the Si vacancy (V_Si) near the SiO₂/4H-SiC(11̄00) interface (on the 4H-SiC side, 2.1 Å from interface 2, site with 4 C nearest neighbors) was studied in HSE (remark: one site in one model; the defect moves or rebonds away from this site; this method missed its lab check), where its isotropic C-13 hyperfine coupling of the atom with the most spin (charge state +1) equals 98.6 MHz.
Within HSE, an interstitial C atom close to the interface between Al₂O₃ and 4H-SiC(0001) (3.1 Å into a-Al₂O₃ from interface 1 (Si-face 4H-SiC(0001)/Al₂O₃), coordinated by 1 Al and 2 O in charge state +2, by 4 Al in charge state -4) (remark: one site in one model; the defect moves or rebonds away from this site; its depth differs with its charge; this method missed its lab check) is found to have an isotropic C-13 hyperfine coupling of the atom with the most spin (charge state -3) of 50.4 MHz.